Computed values

Sb4Te3S3, sheet by LDA → ΔE_mix vs. isostructural 2D Sb2Te3 and 2D Sb2S3 29.64 meV per atom